Formula & Case & Functional & Remark & Added area-specific resistance vs. the undoped boundary [fΩ m²] & Resistance-area product [fΩ m²] & Electron reflection coefficient R (mean) [%] & Landauer conductance per unit area [×10¹⁵ S/m²] \\
\hline
CsCl-type RuAl Σ3 (111)[11̄0] symmetric tilt boundary with Sn replacing Ru & solute coverage of 1.62 nm⁻² & LAK + Landauer transport & the same calculation in r2SCAN missed its lab check on pure metals' clean boundaries; the solute hardly binds there; the solute's site lies off the boundary plane; may not be converged & 0.29 & 1.82 & 71.6 & 0.3935 \\
Ta impurity in a Σ3 [11̄0](112) symmetric tilt boundary of FCC Ir & on Ir sites, solute coverage 2.76 atoms/nm² & r²SCAN + Landauer transport & this method missed its lab check on pure metals' clean boundaries; the solute hardly binds there; the solute's site lies off the boundary plane; may not be converged & 0.128 & 0.703 & 58.5 & 0.8321 \\
Zn at the Σ9 (114)[1-10] symmetric tilt grain boundary in fcc Cu & substituting for Cu, 3.69 solute atoms per nm² & PBEsol + Landauer transport & the same calculation in r2SCAN missed its lab check on pure metals' clean boundaries; a lower structure may exist; may not be converged & 0.012 & 0.130 & 12.8 & 0.9897 \\
Zn-decorated Σ11 (113)[11̄0] STGB of FCC Al & on Al sites, solute coverage 1.08 atoms/nm² & PBEsol + Landauer transport & the same calculation in r2SCAN missed its lab check on pure metals' clean boundaries; may not be converged & 0.009 & 0.299 & 31.2 & 1.043 \\
Mn in bcc Mo (at the Σ13 (431)[1̄11] STGB) & on Mo sites, solute coverage 3.95 atoms/nm² & LDA + Landauer transport & the same calculation in r2SCAN missed its lab check on pure metals' clean boundaries; what a magnetic solute adds depends strongly on the functional; the functionals differ on the solute's moment; may not be converged & 0.049 & 0.806 & 50.0 & 0.6201 \\